{"compound": "Zr4NbC2N3", "space_group": "R3m", "system": "Sn substituting for Zr (site 2 of 4), 25% Sn", "method": "r2SCAN+SOC", "DOS within ~0.4 eV of EF [states/eV per atom]": 0.197}
{"compound": "CeNi9Si2", "space_group": "I41/amd, tetragonal", "method": "SCAN+rVV10", "DOS within ~0.4 eV of EF [states/eV per atom]": 1.063}
{"compound": "NbW4Si10", "space_group": "I4/mmm", "system": "As substituting for Si (site 3 of 5), 10% As", "method": "DFT (r2SCAN)", "DOS within ~0.4 eV of EF [states/eV per atom]": 0.209}
{"compound": "LaNiN", "space_group": "P42/mmc, tetragonal", "system": "Pd_Ni defect, x_Pd = 25%", "method": "DFT-PBEsol", "DOS within ~0.4 eV of EF [states/eV per atom]": 0.525}
{"compound": "TiMo3Se8", "space_group": "P-6m2, hexagonal", "method": "DFT (LDA)", "DOS within ~0.4 eV of EF [states/eV per atom]": 0.179}
{"compound": "Sc6PTe3Se2", "space_group": "C2/m, monoclinic", "system": "V_Te^0 defect (site 1 of 2), periodic cell with 36 atoms", "method": "hybrid DFT (HSE06)", "DOS within ~0.4 eV of EF [states/eV per atom]": 0.378}
{"compound": "Ni2AgAl3", "space_group": "P3m1", "method": "SCAN", "DOS within ~0.4 eV of EF [states/eV per atom]": 0.464}
{"compound": "Mn9SiGe2", "space_group": "P-3m1, trigonal", "method": "DFT-PBEsol", "DOS within ~0.4 eV of EF [states/eV per atom]": 1.156, "spin polarization near EF [%]": 50.89, "isotropic shear modulus μ (Hill approximation) [GPa]": 73.84, "Hill Young's modulus EH [GPa]": 199.7, "max. atomic spin moment ms [Bohr magnetons]": 1.655, "alloy formation enthalpy from the Pm-3m parent compounds Mn3Ge and Mn3Si [meV per atom]": 1.948}